Simulation summary

At the DFT (PBEsol) level, monoclinic NaOH shows a length of lattice vector a of 3.407 Å, a b of 3.371 Å, a unit-cell parameter c of 5.655 Å, a density ρ of 2.139 g/cm3, a mean nearest-neighbour distance of 1.419 Å and an angle between the a and c axes of the conventional cell of 107.0 °. As measured, NaOH (Cmcm) has a density of 2.03 g/cm³.

According to DFT (PBE), ordered Sn<sub>0.5</sub>Ge<sub>0.5</sub> [P6<sub>3</sub>mc] (uniaxial [11-20] strain of +1.6%) has a length of lattice vector a of 4.389 Å, a unit-cell parameter c of 7.180 Å, a density ρ of 5.251 g/cm3, a mean nearest-neighbour distance of 2.689 Å, a shortest Ge nearest-neighbour distance of 2.689 Å and a longest Ge bond length in the first coordination shell of 2.703 Å.